DFT results

* hafnium sulfide (Hf₂S) (space group No. 194), Co dopant on a Hf site, 1 in 16: GGA-PBEsol ΔE_sub 1.98 eV
* Au2Ag3Zn6 (space group C2/m), (001) surface, 10.0 Å film: GGA-PBEsol WF 4.62 eV
* Ti₄FeRh intermetallic (space group No. 123), (101) face, 11.4 Å film: r²SCAN WF 3.30 eV
* zirconium nickel silicide (ZrNiSi) (space group No. 129), (001) face, 12.7 Å film: r²SCAN surface formation energy 1.79 J/m²
* strontium calcium tin telluride (Sr₂CaSnTe₄) (space group No. 10), Pb dopant on a Sn site, 1 in 4: r2SCAN+rVV10 ΔE_sub -0.55 eV
* barium radium telluride (Ba₃RaTe₄) (space group No. 221): r2SCAN+rVV10 hole eff. mass (directional harmonic avg.) 0.415 m_0, mixing energy relative to RaTe and BaTe in the Fm3̄m structure 5.675 meV per atom
* Rb2CuAuIBr5 (space group Fmm2): GGA-PBEsol hole eff. mass (directional harmonic avg.) 0.244 m_0
* chromium gallium aluminum oxide (CrGa₂AlO₆) (space group No. 146), Ni dopant on a Cr site, 1 in 4: r²SCAN total magnetization of the cell 10 Bohr magnetons, largest atomic spin magnetic moment 2.446 Bohr magnetons